HSE06 hybrid DFT run on MgCs3H5 (I4/mcm), (110) surface plane, Cs2H2-terminated, with Cs beneath, from the bulk band edges finished: electron affinity (EA) = 0.5 eV
HSE06 hybrid DFT run on K3H5P4O14 (C2/c), (100) surface plane, terminated by half a layer of H, with O beneath, from the bulk band edges finished: electron affinity (EA) = 1.4 eV
r2SCAN+rVV10 run on HgAg2SiTe4 (I-42m), (001) surface plane, terminated by half a layer of Ag, with 2 Te beneath, from the bulk band edges finished: electron affinity (EA) = 4.5 eV
HSE06 hybrid DFT run on PdMgO3 (R3c), (10-14) surface plane, terminated by half a layer of O, with O and Mg beneath, from the bulk band edges finished: electron affinity (EA) = 5.9 eV